rev-vdW-DF2 with HSE06 band edges gives an interstitial argon atom (Arᵢ) in aluminum antimonide (AlSb) in F4̄3m, no. 216 (chemical potentials referenced to the elemental phases) (remark: a lower state may be missing; not checked against measurements) a defect formation enthalpy with the Fermi energy at midgap of 2.87 eV and a lowest-formation-energy charge state at midgap of 0.00 e.
HSE06//r²SCAN+rVV10 gives the removal of one surface atom as NH3(g) on AlN(0001) after 4.0 HF per nm² adsorb on a surface having three Al–OH and one Al–H₂O per four top-layer Al atoms (surface area of 1.00 nm² per cell) (remark: not checked against measurements; a rebuilt layer, which a real surface needn't reach; an upper bound; the polar slab has an unscreened field; the starting surface has a lower form) an energy cost of removal at the easiest site found, with any ligands abstracted from the surface of 2.04 eV.
LAK ΔSCF on r²SCAN geometries gives a Ga atom (with a share of the trapped electrons; neighbours O at 1.91, 1.92 and 1.93 Å; nearest metal Ga at 2.47 Å; 2.02 Å from the defect) at an O vacancy (charge 0; the missing O was bonded to 2 Ga and 1 Zn; nearest metals Ga at 0.9 Å, Ga at 2.0 Å, Zn at 2.2 Å, Zn at 2.9 Å and Ga at 3.2 Å) in In-Ga-Zn oxide (amorphous, 2:3:1 metal atomic ratio) (remark: not checked against measurements; a learned potential made the glass; includes a lasting rearrangement of the glass) a Ga 2p XPS binding energy shift vs. the mean over Ga atoms in the defect-free film of -0.20 eV.
r²SCAN+rVV10 predicts that SiMe2Cl2 adsorbed on bare monoclinic HfO2(-111) (molecular adsorbate, areal density 0.76 nm⁻²) (remark: not checked against measurements; at best metastable, as a reacted form is lower in r2SCAN+rVV10) has an electronic adsorption energy ΔE_ads, exothermic negative of -0.90 eV.
DFT (r2SCAN) predicts that a Zn atom (bonded to 4 O; 3.02 Å from the defect) at interstitial H (charge -1; as a hydroxyl; nearest metals Zn at 2.4 Å, Zn at 2.6 Å, Zn at 2.7 Å, Zn at 2.9 Å and Zn at 3.0 Å) in amorphous indium-zinc oxide (1:5 In:Zn) (remark: such values missed their lab check; a learned potential made the glass; it may ionize in a larger cell; metals trap two of the electrons, and in HSE06 such forms are almost never as stable as charge +1) has a ⁶⁷Zn quadrupolar coupling constant C_Q of 13.8 MHz and an electric field gradient asymmetry parameter of 0.20.
DFT (PBEsol) predicts that Agᵢ migration in monoclinic zirconia in P2₁/c, no. 14 (path: the lowest for long-range travel, charge +2) (remark: a rival form or path lies close; not checked against measurements) has an activation volume for migration (positive when the barrier increases with pressure) of 12.9 Å³.
DFT (r2SCAN) predicts that an In atom (with a share of the trapped electrons; neighbours O at 2.21, 2.21, 2.24 and 2.50 Å; H at 2.03 Å; nearest metal Ga at 2.71 Å; 1.71 Å from the defect) at an O vacancy with one H 2.1 Å away (charge -1; as H on metal; the missing O was bonded to 1 In and 2 Ga; the metals nearest to the vacant site are Ga at 1.4 Å, In at 1.7 Å, Ga at 2.5 Å, Ga at 3.4 Å and Ga at 3.4 Å) in amorphous indium-gallium oxide (1:1 In:Ga) (remark: not checked against measurements; a learned potential made the glass; the structure isn't a minimum in HSE06; metals trap two of the electrons, and in HSE06 such forms are almost never as stable as charge +1; without the cell's charged background, about 0.2 eV higher per unit of positive charge; with the core hole its sign may differ) has an In 1s binding energy shift without final-state effects, relative to the In average in the defect-free film of 0.24 eV and an initial-state In 1s core-level binding energy shift relative to the same atom in the defect-free structure of 0.06 eV.
r²SCAN+rVV10//rev-vdW-DF2 predicts that C₂H₆(ads) → C₂H₅(ads) + H(ads) on Al-terminated Ni₂Al₃(101̄1) (remark: the same calculation in rev-vdW-DF2 missed its lab check) has an activation barrier relative to the adsorbed reactant of 1.11 eV and a TS energy vs. gas-phase reactant of 0.88 eV.
r²SCAN+rVV10 gives an isolated Cl adatom on the bare TiC(100) surface (remark: this method missed its lab check on barriers) a hopping diffusion barrier E_hop along the lowest-barrier direction of 0.229 eV.
hybrid DFT (HSE06) gives the germanium-fluorine pair (Ge_{Ga}–Fᵢ) in wurtzite gallium nitride in P6₃mc, no. 186 (charge +1, spin 1/2, about C1 symmetry, nucleus: N with 4 Ga at 1.94 to 1.97 Å, 2.74 Å from the atom with the most spin) (remark: this charge is never the stable one) a PAW-sphere p spin population of the atom of 0.055 electrons.
hybrid DFT (HSE06) gives osmium incorporated on the gallium sublattice (Os_{Ga}) in IGZO (InGaZnO₄) in P2/m, no. 10 (Ga and Zn ordered in rows, charge 0, spin 3/2, about Cs symmetry, nucleus: O with 2 Zn at 1.96 Å, 1 Ga at 2.00 Å and 1 Os at 2.22 Å, 2.22 Å from the atom with the most spin) an isotropic hyperfine parameter a for ¹⁷O of -39.0 MHz, an anisotropic ¹⁷O hyperfine coupling constant b (A∥ = a + 2b) of -4.81 MHz, a ¹⁷O quadrupole coupling constant of -1.12 MHz, an asymmetry parameter η of 0.61, a Voronoi spin population of the atom of 0.168 electrons and a site-projected net spin of s character (PAW sphere) of 0.014 electrons.
transition-state theory with Eckart tunneling on PW6B95-D3(BJ)//ωB97X-D3(BJ) gives the gas-phase ligand-exchange reaction Ti(N(CH₃)₂)4 + SiH(CH₃)₃ → TiH(N(CH₃)₂)3 + Si(CH₃)₃(N(CH₃)₂) (remark: not checked against measurements; a lower saddle may exist) a common logarithm of the high-pressure limiting rate coefficient in cm³ molecule⁻¹ s⁻¹ at 100 °C of -26.3, a common logarithm of the high-pressure limiting rate coefficient in cm³ molecule⁻¹ s⁻¹ at 200 °C of -24.3, a common logarithm of the high-pressure limiting rate coefficient in cm³ molecule⁻¹ s⁻¹ at 300 °C of -22.9 and a common logarithm of the high-pressure limiting rate coefficient in cm³ molecule⁻¹ s⁻¹ at 400 °C of -21.9.
HSE06 on r²SCAN geometries gives Mg-doped Si₃Ge (P-4m2, 2.08% of Si sites substituted, 7.5×10²⁰ cm⁻³) (ordered alloy, periodic neutral dopants, 2Si+2Ge neighbor site, undoped r2SCAN lattice parameters, site sym. mm2, w/o SOC) (remark: not checked against measurements; its carriers are neither clearly free nor bound; the valence band edge is ill-defined) a calculated mean energy of the lowest minority-spin impurity band in the gap above the valence band edge of 0.10 eV, a calculated bottom of the lowest minority-spin impurity band in the gap, above the valence band edge of 0.04 eV, a calculated lowest spin-minority gap impurity band, upper edge above the VBM of 0.40 eV, an occupation of the lowest in-gap minority-spin impurity band of 64 %, a Mg character of the lowest minority spin in-gap impurity band of 5 % and a contribution from atoms neighbouring the Mg impurity to the lowest-lying minority-spin defect band in the gap of 35 %.
rev-vdW-DF2 gives gaseous Cr(C6H9)(C5H5)(CO)2 (C6H9 has SMILES C1=CCCC[CH-]1) (from the crystal with space group P21/c, 4 formula units per primitive cell) a net dipole moment of 3.99 D, a harmonic frequency of the softest vibrational mode of 39 cm^-1 and an average Cr–C bond length of 2.124 Å.
PBEsol on r²SCAN geometries gives Fe dissolved in pentatitanium trisilicide (Ti₅Si₃) in P6₃/mcm, no. 193 (Δμ_i ≤ 0 and vacancy E_f ≥ 0 as the only bounds on the rich limits, no limits from other compounds) (remark: not checked against measurements) an equilibrium activation energy for diffusion by the interstitial mechanism, relative to its most stable site (Ti-rich limit) of 1.01 eV and an equilibrium activation energy for diffusion by the interstitial mechanism, relative to its most stable site (Si-rich limit) of 1.88 eV.
ωB97X-D3(BJ) predicts that the gas-phase formation of Sn(OH)₄ and HCl from Sn(OH)₃Cl and H₂O by protonolysis has a new Sn–O bond length in the first product of 1.94 Å, a Mayer bond order between the newly bonded Sn and O atoms in the first product of 1.00, a q_Sn (Hirshfeld, product 1) of 0.82 e, a length of the newly formed H–Cl bond in the second product of 1.28 Å and a Mayer's bond order for the new hydrogen-chlorine bond in the second-listed product of 0.99.
rev-vdW-DF2 predicts that CH2C(O)CCHC adsorbed on Ir(100) has a nearest surface Ir distance from adsorbate C of 1.95 Å, a nearest surface Ir distance from adsorbate O of 2.07 Å, a d_max(C-C) within the adsorbate of 1.49 Å, a length of the C–H bond in the adsorbed state of 1.09 Å and a length of the C–O bond in the adsorbed state of 1.32 Å.
PBEsol ΔSCF on r²SCAN+rVV10 geometries gives a Cl atom (in C2H6ClSi; bonded to Si, and to Si of the surface) of reacted SiMe3Cl (split into C2H6ClSi (on C and Si) and CH3 (on Si)) on unterminated 4H-SiC(112̄0) surface (adsorbed at a surface density of 0.93 × 10¹⁴ per cm²) (remark: not checked against measurements; other products may be lower) a Cl 2p3/2 XPS chemical shift from Cl bound to Si in gas-phase chlorotrimethylsilane (TMSCl) of 0.47 eV.
hybrid DFT (HSE06) predicts that an O vacancy with added NH near the interface of monoclinic HfO₂(001) on amorphous SiO₂ (located in the monoclinic-phase HfO₂, 0.7 Å off interface #1) (remark: one site in one model; the passivant doesn't stay bonded at the defect; this method missed its lab check) has a +3/+2 transition energy with respect to the valence-band top of monoclinic HfO₂ of 1.58 eV and a 0/-2 transition energy with respect to the valence-band top of monoclinic HfO₂ of 4.86 eV.
PBE0-D3(BJ)/SMD//B3LYP-D4 predicts that H₃PO₄ attack in water on the Si-O bond of SiF-O at a corner of the otherwise H-terminated prism Si₆O₉, on its inter-triangle edge (cluster model of SiO₂) (3 additional explicit water molecules, 1 M etchant, associative mechanism) (remark: this method missed its lab check) has a ΔG of the reactant complex vs. separated reactants (25 °C) of 25.8 kJ/mol, a Gibbs free energy change at 25 °C from the separated reactants to transition state 1 (Si-O bond-forming step) of 46.5 kJ/mol, a free-energy difference at 25 °C (first intermediate, an adduct, minus separated reactants) of 34.0 kJ/mol, a ΔG(TS2, Si–O formation + H transfer) vs. separated reactants at 25 °C of 50.0 kJ/mol, a free energy of intermediate 2 (an adduct) with respect to the isolated reactants at 25 °C of 50.1 kJ/mol and a ΔG(separated reactants → adduct IM3) at 25 °C of 67.7 kJ/mol.
r²SCAN ΔSCF predicts that a Zn atom (neighbours O at 1.93, 1.99 and 1.99 Å; H at 1.66 Å; nearest metal Zn at 2.82 Å; 1.66 Å from the defect) at an O vacancy holding one H (charge -1; as H on metal; the missing O was bonded to 1 In and 3 Zn; nearest metals In at 1.5 Å, Zn at 1.8 Å, Zn at 1.9 Å, Zn at 2.2 Å and In at 3.3 Å) in amorphous indium-zinc oxide (1:3 In:Zn) (remark: not checked against measurements; a learned potential made the glass; it may ionize in a larger cell; metals trap two of the electrons, and in HSE06 such forms are almost never as stable as charge +1; without the cell's charged background, about 0.2 eV higher per unit of positive charge) has a Zn 2p XPS binding energy shift vs. the mean over Zn atoms in the defect-free film of 0.09 eV.
hybrid DFT (HSE06) predicts that the boron-sulfur pair (B_{Si}–S_{O}) in α-quartz silica in P3₂21, no. 154 (minimum-energy configuration at every charge state) (remark: not checked against measurements) has a lowest principal value of the defect elastic dipole, q = -1, Fermi energy at the valence-band maximum (expansion positive) of -3.8 eV, a second-largest principal value of the elastic dipole tensor P_ij at q = -1 with the Fermi level at the valence band edge (positive sign for expansion) of -1.5 eV and a P_1 in the -1 charge state for E_F = E_v (elastic dipole principal values ordered P_1 ≥ P_2 ≥ P_3, positive for dilatation of the crystal) of 8.1 eV.
DFT (r2SCAN) predicts that the recoil ejection of Al from the surface of O/Al(110) at a coverage of 2.2 atoms/nm² (outward normal kick, Al site with 6 Al-Al and 2 Al-O bonds to the surface, 1.29 Å down from the uppermost atom, 0.90 nm² surface cell at 0 K) (remark: this method missed its lab check on differences between elements' cohesive energies) has an E_removal (neutral Al to infinite separation, unrelaxed) of 5.37 eV.
binary-encounter-Bethe (BEB) theory on G0W0 levels//ωB97X-D3(BJ) predicts that gaseous SiMe(OSiH3) (name: methyl(siloxo)silicon) (remark: not checked against measurements) has a σ_ion (total, electron impact, 10 eV) of 0.317 Å², a σ_ion (total, electron impact, 12 eV) of 0.765 Å², a σ_ion (total, electron impact, 15 eV) of 2.14 Å², a σ_ion (total, electron impact, 20 eV) of 5.12 Å², a σ_ion (total, electron impact, 30 eV) of 9.15 Å² and a σ_ion (total, electron impact, 50 eV) of 12.1 Å².
DFT (r2SCAN) predicts that Ge,Ti-codoped polar orthorhombic Hf₀.₅Zr₀.₅O₂ (Pca2₁) with 3.12% Ge and 3.12% Ti on the cation sites (mechanically free, single SQS configuration Hf₁₅Zr₁₅GeTiO₆₄, uniform polarization flip, spacer layers turn polar and polar layers turn into spacers) (remark: not checked against measurements; another path to the same state is lower) has a polarization reversal barrier of 37.1 meV per formula unit.
binary-encounter-Bethe (BEB) theory on G0W0 levels//ωB97X-D3(BJ) gives gaseous CoCl2(NHMe2) (name: dichloro(dimethylamine)cobalt) (remark: not checked against measurements) a peak electron-impact total ionization cross section (TICS) of 18.1 Å² and an electron impact energy at maximum σ_ion of 81 eV.
LAK on r²SCAN geometries gives an O atom (neighbours Ga at 1.85 Å (which has 5 O), Zn at 1.89 Å (4 O), Ga at 1.97 Å (4 O); 2.52 Å from the defect) at an O vacancy holding one H (charge +1; as H on metal; the missing O was bonded to 2 Ga and 1 Zn; nearest metals Ga at 1.6 Å, Zn at 1.9 Å, Ga at 2.1 Å, Zn at 3.4 Å and Zn at 3.7 Å) in amorphous gallium-zinc oxide (2:1 Ga:Zn) (remark: such values missed their lab check; a learned potential made the glass) a ¹⁷O quadrupole coupling constant (C_Q) of 4.49 MHz and an electric field gradient asymmetry parameter of 0.63.
LC-ωPBE-D3(BJ)/SMD//B3LYP-D4 gives the W-O hydrolysis step in acidic wet etching of WO₃ (modeled by the WO₂(OH)-OWO₂OH cluster) with aqueous H₃O⁺ (2 additional explicit water molecules, 1 M etchant, hydrolysis) (remark: this method missed its lab check; includes the metal's uptake of water; the metal may hold too few waters; forms with a further bridge, which can be much lower, were left out) a ΔG of the reactant complex vs. separated reactants (25 °C) of -9.1 kJ/mol and a free energy of the product complex with respect to the isolated reactants at 25 °C of 17.9 kJ/mol.
ωB97M-V//r²SCAN+rVV10 predicts that the ligand transfer F* + AlCl(CH3)2 → Cl* + AlF(CH3)2, which hands Cl to the added Zn atom (originally bonded to 5 F) on ZnF₂(110) with one added ZnF₂ unit (surface area of 1.65 nm² per cell) (remark: r2SCAN+rVV10 missed its lab check on barriers; a higher saddle may lie on the way) has an activation energy E_a, referenced to the adsorbed state of 0.31 eV, a TS energy relative to separated reactants of -2.06 eV and an E_TS − E_products(ads) of 0.37 eV.
r²SCAN on r²SCAN+rVV10 geometries predicts that the reaction Ta-O + H2S → Ta-SH + H-O of one molecule with one Ta-O bond in Ta₂O₅ glass (single reaction site picked for a low TS: breaking bond 1.84 Å, first shell of attacked Ta 6 O, first shell of leaving O 2 Ta, angle at leaving atom 141°) (remark: not checked against measurements; a learned potential made the glass; other bonds change too; the search is unsure in glasses with a metal) has an encounter complex energy relative to the infinitely separated molecule and glass of 0.45 eV.
optB86b-vdW on r²SCAN geometries predicts that chromium diffusing by the vacancy mechanism in divanadium nitride (V₂N) in P3̄1m, no. 162 (on the V sublattice, in a pair with one V vacancy) has a magnetic moment of Cr in the lowest-energy state of 0 μ_B.
DFT (r2SCAN) gives the carbon-vacancy pair (C_{O}–V_{O}) in corundum (alumina) (charge -1, C1 symmetry, local vibrational mode: the highest of 2) a mode kinetic energy fraction on the defect C of 0.82, a fractional contribution to the kinetic energy of the mode from one aluminum atom located 1.85 Å from the defect carbon of 0.08, a fractional contribution to the kinetic energy of the mode from one aluminum atom located 1.88 Å from the defect carbon of 0.03 and a tilt of the defect C atom's oscillation direction away from the c-axis of 45 °.